The (010) surface plane of TiTaW₂ (space group No. 44) (9.0 Å film) was studied in r2SCAN+rVV10 (remark: doubtful: it includes the strain energy of another functional's geometry), where its surface formation energy equals 3.1 J m-2.
Within PET-OMat-S (machine-learned potential), the (110) surface plane of Co₂Pt₂Cu (space group No. 44) (4.3 Å film) is found to have a surface formation energy of 1.6 J m-2.
The (001) surface plane of YAgSe₂ (space group No. 113) (4.3 Å film) was studied in SevenNet-0+D3(BJ) (machine-learned potential), where its surface formation energy equals 0.5 J m-2.
The (112̄0) surface plane of RuNi₃Cu₂ (space group No. 156) (3.8 Å film) was studied in HSE (remark: doubtful: it includes the strain energy of another functional's geometry), where its surface formation energy equals 1.7 J m-2.
The (11-20) surface of BaCdOS (space group P63mc) (10.4 Å film) was studied in PBEsol+D3 (remark: doubtful: it includes the strain energy of another functional's geometry), where its surface formation energy equals 0.8 J m-2.
The (100) surface plane of BeZn₄S₅ (space group No. 119) (7.4 Å film) was studied in GGA-PBEsol, where its surface formation energy equals 0.5 J m-2.
Within r²SCAN, the (010) surface plane of Sc₆O₅ (space group No. 12) (14.1 Å film) is found to have a surface formation energy of 1.6 J m-2.
The (001) surface plane of Sr₃MgIn (space group No. 63) (8.7 Å film) was studied in GGA-PBEsol, where its surface formation energy equals 0.5 J m-2.
Within r²SCAN, the (112̄0) surface plane of Mg₂CdZnSe₄ (space group No. 156) (6.3 Å film) is found to have a surface formation energy of 0.4 J m-2.
The (001) surface plane of FrRb₂TaTe₄ (space group No. 121) (9.2 Å film) was studied in GGA-PBEsol, where its surface formation energy equals 0.1 J m-2.
The (110) surface plane of CsCl-type uranium monoarsenide (9.8 Å film) was studied in r2SCAN+SOC (remark: doubtful: it includes the strain energy of another functional's geometry), where its surface formation energy equals 0.9 J m-2.
The (100) surface plane of Ag₂InGaTe₄ (space group No. 121) (15.7 Å film) was studied in BEEF-vdW (remark: doubtful: it includes the strain energy of another functional's geometry), where its surface formation energy equals 0.4 J m-2.
Within SCAN+rVV10, the (100) surface plane of mercury(II) sulfide (HgS) (space group No. 59) (8.4 Å film) (remark: doubtful: it includes the strain energy of another functional's geometry) is found to have a surface formation energy of 0.3 J m-2.
Within vdW-DF-C09, the (100) surface plane of Cu₂GeSeTe₂ (space group No. 44) (6.4 Å film) (remark: doubtful: it includes the strain energy of another functional's geometry) is found to have a surface formation energy of 0.6 J m-2.
The (110) surface plane of SrNiIn₄ (space group No. 63) (8.6 Å film) was studied in HSE (remark: doubtful: it includes the strain energy of another functional's geometry), where its surface formation energy equals 0.8 J m-2.
The (110) surface plane of Y₄AuAl₃ (space group No. 123) (12.6 Å film) was studied in r²SCAN, where its surface formation energy equals 1.1 J m-2.
Within r²SCAN, the (001) surface plane of Zr₂In (space group No. 12) (13.8 Å film) is found to have a surface formation energy of 1.5 J m-2.
The (100) surface plane of InGaAs₂ (space group No. 115) (10.4 Å film) was studied in HISS (remark: doubtful: it includes the strain energy of another functional's geometry), where its surface formation energy equals 0.7 J m-2.
Within r²SCAN, the (010) surface of KTl2Br3 (space group Immm) (13.1 Å film) is found to have a surface formation energy of 0.1 J m-2.
The (100) surface of Zn2SnSiAs4 (space group I-42m) (14.2 Å film) was studied in HISS (remark: doubtful: it includes the strain energy of another functional's geometry), where its surface formation energy equals 0.9 J m-2.
Within r²SCAN, the (112̄0) surface plane of LiSrZnF₆ (space group No. 149) (5.1 Å film) is found to have a surface formation energy of 0.4 J m-2.
Within GGA-PBEsol, the (10-10) surface of Mg3Pd2Ag3 (space group P-62m) (12.6 Å film) is found to have a surface formation energy of 1.3 J m-2.
Within PET-OMAD-S (machine-learned potential), the (11-20) surface of Mg4IrPtIn2 (space group P-6m2) (9.2 Å film) is found to have a surface formation energy of 1.0 J m-2.
Within r2SCAN+rVV10, the (001) surface of VP4 (space group C2/c) (5.4 Å film) (remark: doubtful: it includes the strain energy of another functional's geometry) is found to have a surface formation energy of 1.2 J m-2.